Simulation summary

Formula & Symmetry & Case & Method & Remark & Formation energy E$_{f}$ [eV] \\
\hline
K$_{4}$Ag$_{2}$SbBi & Amm2 & neutral Bi monovacancy, 32-atom simulation cell, with respect to the elemental phases & PBEsol & doubtful & 2.4 \\
ordered ZnS₀.₂₅Se₀.₂₅Te₀.₅ & #160 & neutral antisite sulfur on the tellurium sublattice (site 1 of 2), 32-site supercell, all Δμ = 0 relative to the elemental phases & HSE06 & - & -0.6 \\